Computed values

With r²SCAN, we obtain for the cesium gallium oxide CsGaO₂ (space group Pbca, orthorhombic) a density of 5.48 g/cm³, an energy above competing phases of 12 meV/atom and a cohesive energy of 4.28 eV/atom.
Calculations on Y₂ON (space group R3̄m, rhombohedral) with r²SCAN yield a density of 6.08 g/cm³, an energy above competing phases of 27 meV/atom, a cohesive energy of 6.56 eV/atom and a states at Fermi level of 0.25 per eV per atom.